DFT results

one Cs atom on defect-free freestanding single-layer 1T-ZrS₂ by rev-vdW-DF2 on r²SCAN+rVV10 geometries (remark: not checked against measurements; may not be converged) => barrier to pass through the sheet from where it lands 7.24 eV
amorphous In-Ga-Zn oxide (In:Ga:Zn = 2:3:1), O atom (bonded to 1 In and 2 Ga; 3.84 Å from the defect) at interstitial H (charge -1; as a hydroxyl; nearest metals Zn at 2.4 Å, In at 2.5 Å, In at 2.5 Å, In at 2.6 Å and In at 2.9 Å) by r²SCAN (remark: not checked against measurements; a learned potential made the glass; metals trap two of the electrons, and in HSE06 such forms are almost never as stable as charge +1; includes a lasting rearrangement of the glass; without the cell's charged background, about 0.2 eV higher per unit of positive charge; with the core hole its sign may differ) => initial-state O 1s binding-energy shift (relative to its element's mean in the defect-free film) 0.34 eV, initial-state O 1s binding-energy shift (relative to the same atom without the defect) 0.10 eV
non-crystalline TiO₂ with 4.1 surface OH groups per square nanometer, reaction [C4H9S]* + TiCl4 → Cl* + [C4H9S]TiCl3 at a full inhibitor layer of butanethiol (bound by BuSH + OH* → C4H9S* + H2O; 2.7 per nm²), less one molecule per cell,, 1.46 nm² of surface per supercell by rev-vdW-DF2//r²SCAN+rVV10 (remark: not checked against measurements; one patch of a glass that a learned potential made) => reaction energy (from the separated reactants to the separated products) 0.22 eV
4H-silicon carbide, N at an interstitial site, 4H polytype, charge +1, C1 but nearly Cs symmetry, local vibrational mode: the 3rd highest of 3, in a phonon gap by PBEsol at r²SCAN's lattice (remark: its lab check passed, but had no case like this) => harmonic wavenumber 627 cm-1
S substituting for Al at the IrAl(110)/Ta-terminated WC-type TaN(0001) coincidence interface, areal solute density 1/1.14 nm⁻², commensurate 9:16 surface cells, θ = 5.9°, ε(TaN) = -0.4%, -4.2% by RPBE (remark: the same calculation in r2SCAN missed its lab check; an idealized interface, with no sites tried inside the TaN; the conductor would break within itself first) => Rice-Wang change in the work of separation per solute atom (negative if embrittling) (solute on the IrAl fracture surface) -1.11 eV
gas-phase reaction MoH2Cp2 + SiF(OSiH3)3 → MoHCp2F + SiH(OSiH3)3, second reactant: a molecular model of a fluoride; surface modeled: silica by PBE0-D3(BJ)//ωB97X-D3(BJ) (remark: not checked against measurements) => reaction enthalpy at 298 K 141.4 kJ/mol
HfCp(NMe2)3 adsorbed on bare rutile SnO2(110), coverage 0.78 per nm², reacted: split into HfC9H17N2 (on O) and C2H6N (on Sn), 1 Hf-N bond opened by ωB97M-V//r²SCAN+rVV10 (remark: not checked against measurements; depends on the slab's thickness; other products may be lower) => reactive adsorption energy from the gas (negative if exothermic) -3.27 eV
*NbBr₂ → *NbBr + *Br on NbSi₂(101̄2) (Si-terminated) by RPBE//rev-vdW-DF2 (remark: this method puts whole depositions too far uphill; the surface itself rearranges) => reaction energy (each species adsorbed separately) -0.54 eV
amorphous HfAl2O5, reaction Al-O + HF → Al-F + H-O of one molecule with one Al-O bond, at one 1.88 Å bond picked for a low product, with the attacked Al bonded to 6 O, and the leaving O to 3 Al at angles of 89° and 120° to the bond by r²SCAN+rVV10 (remark: this method missed its lab check on reaction energies; a learned potential made the glass; other bonds change too; the search is unsure in glasses with a metal; the molecule falls apart with no barrier; includes a lasting rearrangement of the glass) => free energy of reaction (each gas at 1 bar, 25 °C) -1.16 eV, free energy of reaction (each gas at 1 bar, 400 °C) -0.57 eV, free energy of reaction (each gas at 1 bar, 900 °C) 0.19 eV
amorphous SiO₂ surface carrying 4.1 × 10¹⁴ OH/cm², band of the bend of OH bonded to Si (mixed with the motion of the slab's own bonds; antisymmetric Si-O stretch of OH bonded to Si; the 2nd highest in wavenumber of 4 such; 2 modes per cell), computational cell 1.5 nm² in area by GGA-PBEsol (remark: such values missed their lab check in r2SCAN+rVV10; one small patch, and a learned potential made the glass) => harmonic wavenumber (intensity-weighted mean) 1050 cm-1
gaseous nBuSH, name: 1-butanethiol by B2GP-PLYP-D3(BJ)//ωB97X-D3(BJ) (remark: not checked against measurements; the ion is at best metastable) => adiabatic electron affinity (the anion is in loosely held pieces) -0.60 eV, anion vertical detachment energy (the anion is in loosely held pieces) 2.41 eV
h-BN [P63/mmc], B on N's site, at the measured lattice, charge 0, atom: B with 3 B at 1.60 Å, part of the defect by HSE06 ΔSCF on r²SCAN geometries (remark: such values missed their lab check, which had only other elements) => core-level B 1s binding-energy shift (relative to the perfect crystal) -3.69 eV
gas-phase ion-pair formation e⁻ + PEt2 → PEt⁻ + C2H5⁺ + e⁻ by r²SCAN-D4//ωB97X-D3(BJ) (remark: not checked against measurements) => thermochemical threshold energy at 0 K 10.17 eV
fluorinated (1̄11) facet of m-ZrO₂ carrying 18.0 F per square nanometre, reaction Zr(OCH3)2* + F* + Si(CH3)3(OCH3)(g) → Zr(OCH3)3* + SiF(CH3)3(g) at a top Zr atom (originally bonded to already come out onto the surface, 6.4 Å from its site, and has 6 F), reconstructed surface, 1.33 nm² cell by r²SCAN+rVV10 (remark: not checked against measurements; includes a rearrangement of the surface; the surface has many rebuilt forms, and lower ones may exist; the surface is metastable, as it has a lower form) => reaction energy of the ligand's uptake -0.28 eV
the reaction CHCHO* → C2H2* + O* on Ru(10-15) by optB88-vdW//rev-vdW-DF2 (remark: the same calculation in rev-vdW-DF2 missed its lab check) => activation barrier from the adsorbed reactant 0.62 eV
clean Mo(110), reaction MoOCl4 → MoOCl3* + Cl* at a full inhibitor layer of butylphosphonic acid (bound by BuPO3H2 → PC4H10O3* + ½ H2; 5.9 per nm²), supercell area 1.54 nm², p_gas = 10 Pa by transition-state theory on r²SCAN+rVV10 (remark: not checked against measurements; each molecule is taken to wait as the bound ion; from a constrained structure, not a true saddle; the adsorbed precursor is ionized, so this holds only at about one per cell; the final products' energy is unknown; with estimated vibrations) => log10 of the net rate per site in s⁻¹, ignoring competing reactions (250 °C) -55.3, log10 of the net rate per site in s⁻¹, ignoring competing reactions (400 °C) -40.3, log10 of the net rate per site in s⁻¹, ignoring competing reactions (550 °C) -32.2
gas-phase reaction HfCl3(NEt2) → HfHCl3 + EtN=CHMe by transition-state theory on ωB97M(2)//PBE0-D3(BJ) (remark: not checked against measurements; the saddle lies below the separated products) => log10 of the high-pressure rate constant in s⁻¹ (200 °C) -6.5, log10 of the high-pressure rate constant in s⁻¹ (300 °C) -3.1, log10 of the high-pressure rate constant in s⁻¹ (400 °C) -0.6
NH₂/NH-terminated β-Si₃N₄(0001) with 6.0 NH₂ nm⁻² and 6.0 NH nm⁻², surface N atom (bonded to 2 H and Si, and to O of the adsorbate; level with the adsorbate-free surface's top heavy atom) beside adsorbed atomic O, adsorbate coverage of 0.67 per nm² by r²SCAN+rVV10 (remark: at best metastable, as a reacted form is lower) => bond length N-H 1.03 Å, bond length N-Si 1.85 Å, bond length N-O (to the adsorbate) 1.40 Å
isolated neutral O–Lu atom pair, lowest electronic state found, classical scattering, repulsive part of the potential, vs. center-of-mass energy by scalar-relativistic PBE0 (remark: not checked against measurements) => momentum-transfer cross section (at 100 eV) 2.67 Å², momentum-transfer cross section (at 300 eV) 1.69 Å², momentum-transfer cross section (at 1000 eV) 0.892 Å², momentum-transfer cross section (at 3000 eV) 0.435 Å²
TiSi₂ (titanium disilicide) [Fddd], Ag incorporated on the Ti sublattice by r²SCAN (remark: not checked against measurements) => solution energy (against bulk Ag and bulk Ti) 3.72 eV
gaseous MoO2F, name: fluorodioxomolybdenum by ωB97X-D3(BJ) => Hirshfeld charge on the Mo atom 0.96 e, Hirshfeld charge on each O atom -0.34 e, Hirshfeld charge on the F atom -0.27 e, Hirshfeld spin population on the Mo atom 0.94, Hirshfeld spin population on each O atom 0.03, Hirshfeld spin population on the F atom 0.01
GaN (gallium nitride), Al at an interstitial site, BTE-RTA, T = 300 K, q = +3, n_def = 1e20 cm⁻³, carrier-phonon scattering not included by HSE06 (partly with r²SCAN force constants) + T-matrix and Boltzmann transport (remark: the same calculation in r2SCAN missed its lab check on dopants that give free carriers; the defect's scattering is probably a little low) => phonon frequency (below which 50% of the heat is carried) 1.4 THz, phonon mean free path (below which 50% of the heat is carried) 1300 nm
baddeleyite (zirconia), H at an interstitial site paired with H at an interstitial site, charge +1, spin 1/2, about C1 symmetry, nucleus: O with 4 Zr at 2.15 to 2.27 Å, 3.87 Å from the atom with the most spin by HSE (remark: this charge is never the stable one) => principal ¹⁷O hyperfine value (smallest in size) 1.84 MHz, principal ¹⁷O hyperfine value (middle in size) 2.06 MHz, principal ¹⁷O hyperfine value (largest in size) -6.24 MHz, core-polarization part of the isotropic ¹⁷O hyperfine coupling 1.71 MHz
amorphous InGaZnO4 of low density (4.75 g/cm³), O atom (bonded to 1 In and 2 Ga at 1.83 to 2.23 Å), defect-free, quenched sample 6 by r²SCAN with semicore states (remark: such values missed their lab check; a learned potential made the glass) => quadrupole coupling C_Q of ¹⁷O 5.59 MHz